* amorphous phase of La2Si2O7, reaction Si-O + HCl → Si-Cl + H-O of one molecule with one Si-O bond, at one 1.63 Å bond picked for a low product, with the attacked Si bonded to 4 O, and the leaving O to 1 Si and 3 La at angles of 86°, 89° and 155° to the bond, in the product: r2SCAN+rVV10 (remark: a learned potential made the glass; other bonds change too; the molecule falls apart with no barrier) Bader charge on Si at the site of attack 3.16 e, leaving O Bader charge -1.32 e, Bader charge of the chlorine from the molecule -0.79 e, Bader charge of the transferred hydrogen 0.59 e
* Si40C44H60 model of a-SiC:H at 42 at% H, reaction Si-CH3 + HBr → Si-Br + CH4 of one molecule with one Si-CH3 bond, at one 1.88 Å bond picked for a low transition state, with the attacked Si bonded to 4 C, and the leaving C to 3 H and 1 Si at angles of 106°, 108° and 120° to the bond, with the molecule beside it, before it reacts: r2SCAN+rVV10 (remark: the glass is a bond-switching model) Bader charge on Si at the site of attack 2.78 e, leaving C Bader charge -0.72 e, Bader charge of the bromine from the molecule -0.16 e, Bader charge of the transferred hydrogen 0.16 e
* a-Si:H supercell of composition H12Si108 (hydrogen atomic fraction 10%), reaction Si-Si + H2S → Si-SH + H-Si of one molecule with one Si-Si bond, at one 2.29 Å bond picked as typical, with the attacked Si bonded to 1 H and 3 Si, and the leaving Si to 4 Si at angles of 103°, 113° and 123° to the bond, in the product: r2SCAN+rVV10 (remark: a learned potential made the glass; other bonds change too; the attacked bond doesn't fully break) Bader charge on Si at the site of attack 0.72 e, leaving Si Bader charge -0.10 e, Bader charge of the sulfur from the molecule -0.57 e, Bader charge of the transferred hydrogen -0.74 e
* F-doped silicon oxide (SiOF) with 7 at.% F (amorphous Si36F8O68 model), reaction Si-O + HBr → Si-Br + H-O of one molecule with one Si-O bond, at one 1.63 Å bond picked for a low product, with the attacked Si bonded to 4 O, and the leaving O to 2 Si at an angle of 128° to the bond, before the molecule comes: r2SCAN+rVV10 (remark: the glass is a bond-switching model) Bader charge on Si at the site of attack 3.27 e, leaving O Bader charge -1.63 e
* a-SiCN:H with 21 at.% H (modeled as Si46N32C26H28), reaction Si-H + H2 → Si-H + H2 of one molecule with one Si-H bond, at one 1.49 Å bond picked as typical, with the attacked Si bonded to 1 H, 1 N and 2 C, and the leaving H to 1 Si, before the molecule comes: r2SCAN+rVV10 (remark: the glass is a bond-switching model) Bader charge on Si at the site of attack 2.80 e, leaving H Bader charge -0.67 e
* amorphous ZrSiO4, reaction Si-O + H2 → Si-H + H-O of one molecule with one Si-O bond, at one 1.67 Å bond picked as typical, with the attacked Si bonded to 4 O, and the leaving O to 1 Si and 2 Zr at angles of 126° and 129° to the bond, at the transition state: r2SCAN+rVV10 (remark: a learned potential made the glass) Bader charge on Si at the site of attack 3.16 e, leaving O Bader charge -1.28 e, net Bader charge on the reacting molecule's attacking H -0.31 e, Bader charge of the transferred hydrogen 0.24 e
* carbon-bridged OSG (SiCOH) with bridging CH2:O = 1:3 (model Si32C16O48H32), reaction Si-C + H2S → Si-SH + H-C of one molecule with one Si-C bond, at one 1.9 Å bond picked for a low product, with the attacked Si bonded to 1 O and 3 C, and the leaving C to 2 H and 2 Si at angles of 108°, 109° and 117° to the bond, before the molecule comes: r2SCAN+rVV10 (remark: the glass is a bond-switching model) Bader charge on Si at the site of attack 2.91 e, leaving C Bader charge -1.39 e
* Si28B6P4O75 model of BPSG with three B and two P for every 14 Si, reaction Si-O + CH3OH → Si-OCH3 + H-O of one molecule with one Si-O bond, at one 1.62 Å bond picked as typical, with the attacked Si bonded to 4 O, and the leaving O to 2 Si at an angle of 143° to the bond, with the molecule beside it, before it reacts: r2SCAN+rVV10 (remark: the glass is a bond-switching model) Bader charge on Si at the site of attack 3.28 e, leaving O Bader charge -1.63 e, Bader charge of the oxygen from the molecule -1.17 e, Bader charge of the transferred hydrogen 0.61 e
* porous OSG low-k dielectric (SiCOH) with Si:CH3 = 3:2 (represented by Si27C18O45H54), reaction Si-CH3 + H2S → Si-SH + CH4 of one molecule with one Si-CH3 bond, at one 1.84 Å bond picked for a low product, with the attacked Si bonded to 3 O and 1 C, and the leaving C to 3 H and 1 Si at angles of 109°, 111° and 113° to the bond, with the molecule beside it, before it reacts: r2SCAN+rVV10 (remark: the glass is a bond-switching model) Bader charge on Si at the site of attack 3.15 e, leaving C Bader charge -0.72 e, Bader charge of the sulfur from the molecule 0.01 e, Bader charge of the transferred hydrogen -0.01 e
* amorphous SiOCN with 11 at.% H (Si40O40N18C10H14 model), reaction Si-N + CH3OH → Si-OCH3 + H-N of one molecule with one Si-N bond, at one 1.74 Å bond picked as typical, with the attacked Si bonded to 2 O and 2 N, and the leaving N to 3 Si at angles of 107° and 124° to the bond, in the product: r2SCAN+rVV10 (remark: the glass is a bond-switching model) Bader charge on Si at the site of attack 3.21 e, leaving N Bader charge -1.99 e, Bader charge of the oxygen from the molecule -1.44 e, Bader charge of the transferred hydrogen 0.45 e
* amorphous phase of Si4O5N2, reaction Si-O + HBr → Si-Br + H-O of one molecule with one Si-O bond, at one 1.64 Å bond picked as typical, with the attacked Si bonded to 3 O and 1 N, and the leaving O to 2 Si at an angle of 117° to the bond, before the molecule comes: r2SCAN+rVV10 (remark: a learned potential made the glass) Bader charge on Si at the site of attack 3.22 e, leaving O Bader charge -1.64 e
* amorphous SiO2 of low density, reaction Si-O + HCl → Si-Cl + H-O of one molecule with one Si-O bond, at one 1.62 Å bond picked for a low transition state, with the attacked Si bonded to 4 O, and the leaving O to 2 Si at an angle of 129° to the bond, with the molecule beside it, before it reacts: r2SCAN+rVV10 (remark: the glass is a bond-switching model) Bader charge on Si at the site of attack 3.26 e, leaving O Bader charge -1.63 e, Bader charge of the chlorine from the molecule -0.31 e, Bader charge of the transferred hydrogen 0.32 e
* amorphous phase of TiSi2O6, reaction Si-O + H2O → Si-OH + H-O of one molecule with one Si-O bond, at one 1.64 Å bond picked for a low product, with the attacked Si bonded to 4 O, and the leaving O to 1 Si and 1 Ti at an angle of 140° to the bond, at the transition state: r2SCAN+rVV10 (remark: a learned potential made the glass) Bader charge on Si at the site of attack 3.24 e, leaving O Bader charge -1.10 e, Bader charge of the oxygen from the molecule -1.43 e, Bader charge of the transferred hydrogen 0.70 e